DFT results

- one F atom replacing one O atom in a-In2O3, O site, first-shell In at 2.05, 2.11, 2.20 and 2.23 Å in the undefected cell: HISS (remark: a learned potential made the glass; not checked against measurements; one site in one model) Fermi level, counted upwards from the conduction band minimum, at which the ion takes two electrons and parts into a neutral O vacancy and a distant ion (charge +1) 0.88 eV
- chlorine incorporated in place of oxygen in an amorphous Ga-Zn-O network (Ga-to-Zn ratio of 2 to 1), on a threefold-coordinated O site with Ga neighbors at 1.84, 1.86 and 1.87 Å in the pristine host: HISS (remark: a learned potential made the glass; not checked against measurements; one site in one model) Fermi level, counted upwards from the conduction band minimum, at which the ion takes two electrons and parts into a neutral O vacancy and a distant ion (charge +1) -0.93 eV
- fluorine substituting for oxygen in amorphous indium gallium zinc oxide (In:Ga:Zn = 2:1:2), O site, originally CN = 3 with r(O–Ga) = 1.78, 1.91 Å and r(O–In) = 2.15 Å: HISS (remark: a learned potential made the glass; not checked against measurements; one site in one model) Fermi level, counted upwards from the conduction band minimum, at which the ion takes two electrons and parts into a neutral O vacancy and a distant ion (charge +1) 0.43 eV
- fluorine substituting for oxygen in amorphous indium gallium zinc oxide (In:Ga:Zn = 1:1:2), O site, originally CN = 3 with r(O–Ga) = 1.86, 1.88 Å and r(O–Zn) = 1.99 Å: HSE06 (remark: a learned potential made the glass; not checked against measurements; one site in one model) Fermi level, counted upwards from the conduction band minimum, at which the ion takes two electrons and parts into a neutral O vacancy and a distant ion (charge +1) 0.60 eV
- F on O's site in amorphous In-Ga-Zn oxide (In:Ga:Zn = 4:1:1), at an O site originally bonded to Ga at 1.82 Å, In at 2.11 Å, In at 2.17 Å: r2SCAN (remark: a learned potential made the glass; not checked against measurements; one site in one model) Fermi level, counted upwards from the conduction band minimum, at which the ion takes two electrons and parts into a neutral O vacancy and a distant ion (charge +1) 0.87 eV
- fluorine substituting for oxygen in amorphous indium gallium zinc oxide (In:Ga:Zn = 2:1:3), O site, d(O–In) = 2.10, 2.10, 2.26 Å and d(O–Zn) = 2.17 Å in the defect-free cell: HSE06 (relaxed in HSE06) (remark: a learned potential made the glass; not checked against measurements; one site in one model) Fermi level, counted upwards from the conduction band minimum, at which the ion takes two electrons and parts into a neutral O vacancy and a distant ion (charge +1) 1.07 eV
- fluorine incorporated in place of oxygen in an amorphous In-Zn-O network (In-to-Zn ratio of 5 to 1), mean across sites: HISS (remark: a learned potential made the glass; not checked against measurements; the sites that gave a value needn't be typical; some of the neutral vacancies are shallow in r2SCAN, and may ionise in a larger cell) Fermi level, counted upwards from the conduction band minimum, at which the ion takes two electrons and parts into a neutral O vacancy and a distant ion (charge +1) 0.87 eV
- F_O defect in amorphous InGaZnO4 with a low mass density of 5.24 g cm⁻³, O site, originally CN = 3 with r(O–Ga) = 1.80, 1.87 Å and r(O–Zn) = 1.95 Å: HISS (remark: a learned potential made the glass; not checked against measurements; one site in one model; may include the glass's own relaxation) Fermi level, counted upwards from the conduction band minimum, at which the ion takes two electrons and parts into a neutral O vacancy and a distant ion (charge +1) 0.12 eV
- fluorine incorporated in place of oxygen in an amorphous In-Ga-O network (In-to-Ga ratio of 1 to 5), on a threefold-coordinated O site with Ga neighbors at 1.84, 1.84 and 1.92 Å in the pristine host: r2SCAN (remark: a learned potential made the glass; not checked against measurements; one site in one model; it settled at another place or with other bonds; includes a lasting rearrangement of the glass) Fermi level, counted upwards from the conduction band minimum, at which the ion takes two electrons and parts into a neutral O vacancy and a distant ion (charge +1) 0.55 eV
- fluorine substituting for oxygen in amorphous indium gallium zinc oxide (In:Ga:Zn = 4:2:3), on a fourfold-coordinated O site with Ga (1.89, 1.92 Å) and In (2.29, 2.30 Å) neighbors in the defect-free host: HSE06 (remark: a learned potential made the glass; not checked against measurements; one site in one model) Fermi level, counted upwards from the conduction band minimum, at which the ion takes two electrons and parts into a neutral O vacancy and a distant ion (charge +1) 0.93 eV
- chlorine incorporated in place of oxygen in an amorphous In-Zn-O network (In-to-Zn ratio of 1 to 5), on a fourfold-coordinated O site with Zn (1.98, 2.01 Å) and In (2.16, 2.23 Å) neighbors in the defect-free host: HISS (remark: a learned potential made the glass; not checked against measurements; one site in one model; may include the glass's own relaxation) Fermi level, counted upwards from the conduction band minimum, at which the ion takes two electrons and parts into a neutral O vacancy and a distant ion (charge +1) 0.68 eV
- chlorine substituting for oxygen in amorphous indium gallium zinc oxide (In:Ga:Zn = 1:1:4), threefold O site in the pristine host, with Ga at 1.82 Å and Zn at 1.90 and 1.94 Å: r2SCAN (remark: a learned potential made the glass; not checked against measurements; one site in one model) Fermi level, counted upwards from the conduction band minimum, at which the ion takes two electrons and parts into a neutral O vacancy and a distant ion (charge +1) 0.74 eV
- chlorine incorporated in place of oxygen in an amorphous In-Zn-O network (In-to-Zn ratio of 1 to 2), threefold O site in the pristine host, with Zn at 1.88 Å and In at 2.03 and 2.05 Å: HISS (remark: a learned potential made the glass; not checked against measurements; one site in one model; includes a lasting rearrangement of the glass) Fermi level, counted upwards from the conduction band minimum, at which the ion takes two electrons and parts into a neutral O vacancy and a distant ion (charge +1) 0.15 eV
- chlorine incorporated in place of oxygen in an amorphous In-Zn-O network (In-to-Zn ratio of 2 to 1), O site, first-shell In at 2.05, 2.10, 2.20 and 2.34 Å in the undefected cell: HISS (remark: a learned potential made the glass; not checked against measurements; one site in one model) Fermi level, counted upwards from the conduction band minimum, at which the ion takes two electrons and parts into a neutral O vacancy and a distant ion (charge +1) 0.61 eV
- chlorine incorporated in place of oxygen in an amorphous Ga-Zn-O network (Ga-to-Zn ratio of 5 to 1), on a threefold-coordinated O site with Ga neighbors at 1.79, 1.88 and 1.91 Å in the pristine host: DD-PBE0 (remark: a learned potential made the glass; not checked against measurements; one site in one model) Fermi level, counted upwards from the conduction band minimum, at which the ion takes two electrons and parts into a neutral O vacancy and a distant ion (charge +1) -1.33 eV
- chlorine substituting for oxygen in amorphous indium gallium zinc oxide (In:Ga:Zn = 3:1:1), O site, first-shell In at 2.10, 2.18, 2.23 and 2.40 Å in the undefected cell: HSE06 (relaxed in HSE06) (remark: a learned potential made the glass; not checked against measurements; one site in one model; includes a lasting rearrangement of the glass) Fermi level, counted upwards from the conduction band minimum, at which the ion takes two electrons and parts into a neutral O vacancy and a distant ion (charge +1) 1.39 eV
- F on O's site in amorphous In-Ga-Zn oxide (In:Ga:Zn = 5:1:6), at an O site originally bonded to Zn at 1.90 Å, Zn at 1.93 Å, In at 2.09 Å: HISS (remark: a learned potential made the glass; not checked against measurements; one site in one model; includes a lasting rearrangement of the glass) Fermi level, counted upwards from the conduction band minimum, at which the ion takes two electrons and parts into a neutral O vacancy and a distant ion (charge +1) 0.50 eV
- one F atom replacing one O atom in a-Ga2O3, on a threefold-coordinated O site with Ga neighbors at 1.82, 1.91 and 1.95 Å in the pristine host: r2SCAN (remark: a learned potential made the glass; not checked against measurements; one site in one model) Fermi level, counted upwards from the conduction band minimum, at which the ion takes two electrons and parts into a neutral O vacancy and a distant ion (charge +1) 0.48 eV
- F on O's site in amorphous In-Ga-Zn oxide (In:Ga:Zn = 1:2:1), at an O site originally bonded to Ga at 1.82 Å, Ga at 1.85 Å, Ga at 2.09 Å: HISS (remark: a learned potential made the glass; not checked against measurements; one site in one model) Fermi level, counted upwards from the conduction band minimum, at which the ion takes two electrons and parts into a neutral O vacancy and a distant ion (charge +1) -0.02 eV
- F on O's site in amorphous In-Ga oxide (In:Ga = 3:1), at an O site originally bonded to Ga at 1.85 Å, In at 2.17 Å, In at 2.31 Å, In at 2.32 Å: HSE06 (relaxed in HSE06) (remark: a learned potential made the glass; not checked against measurements; one site in one model) Fermi level, counted upwards from the conduction band minimum, at which the ion takes two electrons and parts into a neutral O vacancy and a distant ion (charge +1) 0.88 eV
- chlorine substituting for oxygen in amorphous indium gallium zinc oxide (In:Ga:Zn = 1:3:6), mean across sites: HISS (remark: a learned potential made the glass; not checked against measurements; some of the neutral vacancies are shallow in r2SCAN, and may ionise in a larger cell) Fermi level, counted upwards from the conduction band minimum, at which the ion takes two electrons and parts into a neutral O vacancy and a distant ion (charge +1) 0.03 eV
- fluorine substituting for oxygen in amorphous indium gallium zinc oxide (In:Ga:Zn = 3:2:1), on a fourfold-coordinated O site with Ga (1.88, 1.89 Å) and In (2.25, 2.29 Å) neighbors in the defect-free host: HISS (remark: a learned potential made the glass; not checked against measurements; one site in one model) Fermi level, counted upwards from the conduction band minimum, at which the ion takes two electrons and parts into a neutral O vacancy and a distant ion (charge +1) 0.36 eV
- fluorine incorporated in place of oxygen in an amorphous Ga-Zn-O network (Ga-to-Zn ratio of 1 to 1), on a threefold-coordinated O site with Ga neighbors at 1.88, 1.88 and 1.97 Å in the pristine host: r2SCAN (remark: a learned potential made the glass; not checked against measurements; one site in one model) Fermi level, counted upwards from the conduction band minimum, at which the ion takes two electrons and parts into a neutral O vacancy and a distant ion (charge +1) 0.26 eV